Computed values

non-crystalline La₂O₃, reaction La-O + H2O → La-OH + H-O of one molecule with one La-O bond, reacting bond 2.39 Å, picked for a low product, attacked La CN(O) = 6, leaving O CN(La) = 3, angles to the bond 105°/106°, in the product by r2SCAN+rVV10 (remark: a learned potential made the glass; other bonds change too; the molecule falls apart with no barrier; the attacked bond doesn't fully break) -> d(La–O) between the attacked and leaving atoms 2.65 angstrom, separation between the La under attack and the incoming molecule's O 2.61 angstrom, internuclear distance r from the transferred H to the O of the attacking molecule 2.56 angstrom, distance between the leaving O and the transferred H 0.99 angstrom